Calculated properties

Within HSE06 hybrid DFT, C2MoN2Ti3 [P4mm, no. 99] (remark: doubtful: it includes the strain energy of another functional's geometry) is found to have a formation energy of -1.15 eV/atom.

MoSi4Ti [P4/mmm, no. 123] was studied in r2SCAN+SOC, where its volume equals 13.7 Å³/atom.

GaInO4Zn [R3m, no. 160] (uniaxially strained by -4.5% along [11-20]) was studied in r2SCAN+D3(BJ), where its static dielectric constant equals 10.3.

Within HSE06 hybrid DFT, InYZr [I4mm, no. 107] is found to have a density of states within about 0.2 eV of the Fermi level of 0.557 states/eV per atom and a mean Fermi velocity of 4.865 10⁵ m/s.

BiInSb2Se6 [Imm2, no. 44] was studied in HSE06 hybrid DFT, where its volume equals 26.2 Å³/atom.

As measured, GeMgO3 (phase not stated) has a refractive index of 1.741 (at 589 nm, least principal value). Within HLE16, GeMgO3 [Pmma, no. 51] is found to have a mean electronic relative permittivity of 2.878 and a long-wavelength refractive index (mean over directions) of 1.696.

Within DFT (PBEsol), Na2GeCl4 [Cmmm] is found to have an elastic Debye temperature of 228.2 K.

As2In4NP [P3m1, no. 156] was studied in GFN1-xTB (tight binding) (remark: without LO-TO splitting), where its highest zone-center phonon frequency equals 440 cm-1.

Within HSE06 hybrid DFT, MgSe4Zn3 [Pm, no. 6] is found to have a formation energy of -1.00 eV/atom.

Within HSE06 hybrid DFT, Ag2GaSiSr [I4mm, no. 107] is found to have a formation energy of -0.28 eV/atom.

Within PBEsol+DMFT, CrMgO2 [P4/mmm, no. 123] (remark: not the ground state) is found to have a largest lasting moment of a d shell in the paramagnet of 3.862 μB and a largest instantaneous moment of a d shell of 3.912 μB.

Within AM05, cubic NZr is found to have a density of states within about 0.2 eV of the Fermi level of 0.319 states/eV per atom and a mean Fermi velocity of 10.59 10⁵ m/s.

AuCdCuGeS3Te [P1, no. 1] (pressurized to 1 GPa) was studied in r2SCAN meta-GGA, where its lowest optical phonon at the zone centre (negative if imaginary) equals 38.70 cm⁻¹.

AsGe2PRu4Sr2 [Amm2, no. 38] (under biaxial strain of +1% in the (100) plane) was studied in r2SCAN meta-GGA (remark: without LO-TO splitting), where its highest zone-center phonon frequency equals 380 cm-1.

InIr2Zr [I4/mmm, no. 139] was studied in r2SCAN+SOC, where its volume equals 17.1 Å³/atom.

Ba3CoO6 [C2/m, no. 12] was studied in r2SCAN meta-GGA, where its formation energy equals -2.03 eV/atom.